Calculated properties

When H loss from CH3CH2CH2* to give CH3CHCH2* and H* on the N-terminated (10-11) facet of epsilon-TaN is calculated with harmonic transition-state theory on optB88-vdW//rev-vdW-DF2 (remark: the same calculation in rev-vdW-DF2 missed its lab check on barriers), the log10(k1/s⁻¹), forward step, T = 200 °C is 11.3, the log10(k1/s⁻¹), forward step, T = 300 °C is 11.7, the log10(k1/s⁻¹), forward step, T = 400 °C is 11.9 and the common logarithm of the rate constant of the back reaction in s⁻¹ per site, at 300 °C and unit coverages is 4.1.
When Ge in place of one Si atom in the top plane of the Co/Si-terminated CoSi2(110) surface is calculated with RPBE on rescaled rev-vdW-DF2 geometries (remark: the same calculation in rev-vdW-DF2 missed its lab check on pure metals), the E_sub (Ge replacing Si, solid Ge and Si as references) is 0.07 eV and the energy of segregation from the corresponding site 3.8 Å deep to this site (negative if favorable) is -0.65 eV.
We ran r2SCAN on r2SCAN+rVV10 geometries on intact adsorbed MgCp2 on Si(100)-(2×1) slab with one OH at the same end of every dimer in a row and one H at the opposite end (adsorbed at a surface density of 0.85 × 10¹⁴ per cm²) and found that its change in vacuum level on adsorption (after minus before) is 0.52 eV.
We ran LDA on rutile TiO2 with 2 Al for Ti and 1 O vacancy in 16 formula units (lowest arrangement found, (001) film at -2% biaxial strain, space group Fmm2, the ideal rutile cell's axes a ≤ b, single domain at 0 K and fixed strain) (remark: the same calculation in r2SCAN+rVV10 missed its lab check; the rutile cell can't hold a distortion that may lower it; functionals disagree over twofold along one direction; functionals disagree on whether it's polar; the cell is polar, so this may be a frozen ferroelectric's response; undoped rutile TiO2 comes out much too soft) and found that its mean static dielectric constant ε0 is 134, its static out-of-plane permittivity is 270, its static relative permittivity along the a axis is 65.7, its zero-frequency dielectric constant for E ∥ b is 65.7 and its c-axis static κ is 270.
When P_i in GaN is calculated with r2SCAN, the r_min(P–N), charge state q = +3 is 1.74 Å, the r_min(P–N), charge state q = +1 is 1.71 Å, the r_min(P–N), charge state q = 0 is 1.62 Å and the r_min(P–N), charge state q = -1 is 1.68 Å.
We ran LC-ωPBE-D3(BJ)/SMD//B3LYP-D4 on the aqueous cleavage of the Hf-O bond of Hf(OH)3-OTi(OH)3 (a cluster model of doped or mixed HfO2) by HF2⁻ (3 additional explicit waters, etchant concentration 1 mol/L, via initial coordination of the entering group to the metal) (remark: this method missed its lab check; includes the metal's uptake of water; the metal may hold too few waters; forms with a further bridge, which can be much lower, were left out) and found that its ΔG_TS4 relative to the sum of the isolated reactants (Hf-O scission, T = 25 °C) is -48.5 kJ/mol and its Gibbs free energy of the product complex relative to the separated reactants at 25 °C is -86.6 kJ/mol.
We ran PBE0-D3(BJ) on the gas-phase reaction ZnH(NMe2) → ZnH2 + MeN=CH2 and found that its magnitude of the imaginary vibrational frequency at the first-order saddle point is 698 1/cm, its interatomic distance between carbon and hydrogen in the transition state, for the bond that breaks is 1.647 Å, its interatomic distance between zinc and nitrogen in the transition state, for the bond that breaks is 2.068 Å and its r‡(Zn···H), forming is 1.678 Å.
When vacancy-mediated Ag diffusion in WSi2 in I4/mmm (substitutional on the W site, paired with V_W) is calculated with RPBE on r2SCAN geometries (remark: not checked against measurements; may not be converged with the cell's size), the solute–vacancy binding energy (positive = attractive) is 0.37 eV.
When a surface F atom (bonded to Al; accepting an H bond from F; 0.4 Å above the adsorbate-free surface's top heavy atom) beside intact adsorbed HF on F/a-Al2O3 at 7.2 F atoms nm⁻² (adsorbed at a surface density of 0.90 × 10¹⁴ per cm²) is calculated with HSE06 ΔSCF on r2SCAN+rVV10 geometries (remark: its lab check passed, but had no case like this; one small patch, and a learned potential made the glass; the surface is metastable, as it has a lower form; at best metastable, as a reacted form is lower; a bond of the surface opens), the F 1s BE (vs. E_vac of the adsorbate-free surface, one-point calibration to experiment) is 692.59 eV.
When interstitial O2 in a-In2O3 (mean across sites adjacent to voids) is calculated with HSE06 (remark: a learned potential made the glass; not checked against measurements, and a related check on crystals missed), the charge-state transition level (2−/0) under the CBM is 0.25 eV, the charge-state transition level (1−/0) under the CBM is 0.36 eV and the charge-state transition level (2−/1−) under the CBM is 0.15 eV.
When the reaction O(surface) + F2(g) → 2 F(surface) + 1/2 O2(g) on pre-fluorinated wurtzite ZnO(10-10) (rearranged, F-bearing) that has lost 0.7 O/nm² and gained 2 F in place of each lost atom (periodic surface cell, 1.34 nm² in area) is calculated with RPBE//r2SCAN+rVV10 (remark: not checked against measurements; a rebuilt layer, which a real surface needn't reach), the mean reaction energy between zero coverage and this coverage is -3.67 eV.
When gaseous Ga(OAc) (name: (acetato)gallium) is calculated with ωB97M-V//ωB97X-D3(BJ) (remark: not checked against measurements), the first vertical ionization energy is 9.26 eV and the adiabatic IE is 8.98 eV.